[DFT-r2SCAN] glassy InGaZnO4, Ga atom (bonded to 4 O; 3.38 Å from the defect) at interstitial H (charge +1; as a hydroxyl; nearest metals Ga at 2.3 Å, Zn at 2.4 Å, Zn at 2.6 Å, In at 2.8 Å and In at 2.8 Å) (remark: not checked against measurements; a learned potential made the glass; includes a lasting rearrangement of the glass; without the cell's charged background, about 0.2 eV higher per unit of positive charge; with the core hole its sign may differ): Ga 1s BE shift (initial state only) vs. mean Ga BE of the defect-free film = 0.25 eV, ΔE_B(Ga 1s, initial state) with respect to the same site in the defect-free cell = -0.07 eV
[DFT-r2SCAN] glassy Ga2O3, Ga atom (bonded to 5 O; 2.64 Å from the defect) at an O vacancy holding two H (charge +2; as one H on metal and a hydroxyl; the missing O was bonded to 4 Ga; nearest metals Ga at 1.8 Å, Ga at 2.1 Å, Ga at 2.2 Å, Ga at 2.4 Å and Ga at 3.3 Å) (remark: not checked against measurements; a learned potential made the glass; without the cell's charged background, about 0.2 eV higher per unit of positive charge; with the core hole its sign may differ): Ga 1s BE shift (initial state only) vs. mean Ga BE of the defect-free film = 0.14 eV, ΔE_B(Ga 1s, initial state) with respect to the same site in the defect-free cell = 0.13 eV
[DFT-r2SCAN] non-crystalline In–Ga–Zn oxide with [In]:[Ga]:[Zn] = 1:3:2, Ga atom (bonded to 4 O; 3.29 Å from the defect) at interstitial H (charge +1; as a hydroxyl; nearest metals Ga at 2.3 Å, Zn at 2.4 Å, Ga at 3.3 Å, Zn at 3.3 Å and Zn at 3.4 Å) (remark: not checked against measurements; a learned potential made the glass; without the cell's charged background, about 0.2 eV higher per unit of positive charge; with the core hole its sign may differ): Ga 1s BE shift (initial state only) vs. mean Ga BE of the defect-free film = 0.18 eV, ΔE_B(Ga 1s, initial state) with respect to the same site in the defect-free cell = 0.05 eV
[DFT-r2SCAN] amorphous In-Ga-Zn oxide (In:Ga:Zn = 2:1:1), Ga atom (bonded to 4 O; 3.13 Å from the defect) at interstitial H (charge +1; as a hydroxyl; nearest metals In at 2.6 Å, In at 2.8 Å, Ga at 2.8 Å, In at 2.9 Å and Ga at 3.1 Å) (remark: not checked against measurements; a learned potential made the glass; without the cell's charged background, about 0.2 eV higher per unit of positive charge; with the core hole its sign may differ): Ga 1s BE shift (initial state only) vs. mean Ga BE of the defect-free film = 0.23 eV, ΔE_B(Ga 1s, initial state) with respect to the same site in the defect-free cell = 0.12 eV